First-principles data

compound & symmetry & case & functional & remark & result \\
\hline
titanium disilicide (TiSi$_{2}$) & No. 70 & N$_\text{i}$ diffusion, with a the shortest axis and c the longest, in the fastest direction, along [010], under 1 bar of N2, as if the solution stayed dilute and no compound formed & RPBE + harmonic transition-state theory on rescaled r²SCAN geometries and vibrations & not checked against measurements & common logarithm of the permeability coefficient in atoms per metre per second at 100 °C -7.5; common logarithm of the permeability coefficient in atoms per metre per second at 400 °C 3.8; common logarithm of the permeability coefficient in atoms per metre per second at 800 °C 9.1 \\
Y-substituted polar orthorhombic Hf$_{0.5}$Zr$_{0.5}$O$_{2}$ with Y on 6.25% of cation sites and 1.56% of the O sites vacant to compensate it & - & (111) film at 0% biaxial strain, one quasi-random Hf15Zr15Y2O63 cell, lowest unconstrained path found for polarization reversal in 32 formula units & r²SCAN+rVV10 & - & transition-state volume per cation 33.75 Å³; calculated energy band gap (at the transition state) 4.19 eV \\
a free-standing (010) film of 8 cation layers cut from polar orthorhombic (Pca21) Hf0.5Zr0.5O2 & - & polar axis c, Hf and Zr in alternate planes, bare & r²SCAN+rVV10 & not checked against measurements & avg. cation Bader charge, cation layer no. 1 from surface, avg. of both faces 2.57 e; avg. cation Bader charge, cation layer no. 2 from surface, avg. of both faces 2.66 e; avg. cation Bader charge, cation layer no. 3 from surface, avg. of both faces 2.67 e; avg. cation Bader charge, cation layer no. 4 from surface, avg. of both faces 2.67 e \\
Al$_{7}$BN$_{8}$ & No. 8 & P-on-Al substitution (P$_\text{Al}$), an ordered alloy, on the 4b site with 4 N neighbours at a mean 1.88 Å, with the pure elements as reservoirs & rev-vdW-DF2 with HSE06 band edges & a lower state may be missing; not checked against measurements & ΔH$_{f}$ (E$_{F}$ = E$_{VBM}$ + E$_{g}$/2) 2.18 eV; preferred defect charge q with the electron chemical potential at mid-gap 2 e \\